Calculated properties

Task: estimate the DFT-PBEsol result for Ca$_2$CuZnO$_4$ [P4/mmm, tetragonal].
Answer: volume 14 Å³/atom

Q: What does HSE06+D3 give for CSe$_2$ [Cmce, orthorhombic] (under 4.5 GPa)?
A: The theoretical band gap is 1.9 eV.

Task: estimate the DFT-HSE06 result for RbVOBr4 [C2].
Answer: bulk modulus 4 GPa

Task: estimate the DFT-HSE06 result for Sn$_3$PtS$_3$Se$_5$ [P3m1, trigonal] (remark: doubtful: it includes the strain energy of another functional's geometry).
Answer: formation energy -0.4 eV/atom

Q: What does SG4 give for SrMgCuSi$_2$ [I-4m2, tetragonal]?
A: The volume is 19 Å³/atom.

Q: What does PET-OMAD-S+D3(BJ) (machine-learned potential) give for Au$_2$HgCl$_2$Br$_2$ [C2, monoclinic]?
A: The formation energy is -0.3 eV/atom.

Task: estimate the DFT-PBEsol result for Al5PAsSb3 [Imm2] (at 1 GPa) (remark: doubtful).
Answer: mean electronic relative permittivity 10.89 and long-wavelength refractive index (mean over directions) 3.300

Q: What does BLYP+D3(BJ) give for Ba2MgS2I2 [I4/mmm] (remark: without LO-TO splitting)?
A: The highest zone-center phonon frequency is 374 cm-1.

Q: What does DFT-HSE06 give for Cs2LiSb [F-43m]?
A: The formation energy is -0.3 eV/atom.

Q: What does DFT-PBEsol give for AlB$_3$P$_2$As$_2$ [P3m1, trigonal] (biaxially strained by -2% in the (0001) plane)?
A: The volume is 14 Å³/atom.

Task: estimate the N12 result for Be$_2$Si$_2$P$_3$As [C2, monoclinic].
Answer: mean electron effective mass 0.34 m_e

Task: estimate the DFT-HSE06 result for tetragonal TlLi2AsSe4 [I-42m, tetragonal] (with the lattice vectors of Li2TlAsS4).
Answer: theoretical band gap 1.1 eV

Task: estimate the GW (G0W0 from r2SCAN) result for LaAlTe2 [Pm] (-3.6% uniaxial strain along [001], other dimensions held).
Answer: theoretical band gap 0.7 eV

Q: What does DFT-PBEsol give for ordered Sc$_{0.75}$In$_{0.25}$N [Pm-3m, cubic] (ε_[111] = -1%, uniaxial)?
A: The volume is 11 Å³/atom.

Task: estimate the DFT (LDA) result for Ni$_4$Ga$_4$SiGe [C2/m, monoclinic] (remark: doubtful: it includes the strain energy of another functional's geometry).
Answer: formation energy -0.4 eV/atom

Q: What does rSCAN give for chalcopyrite ZnSnAs$_2$ (biaxially strained by +0.5% in the (001) plane)?
A: The theoretical band gap is 0.2 eV.
In experiments on unstrained ZnSnAs2 (chalcopyrite, I-42d), the band gap is 0.73 eV (300 K).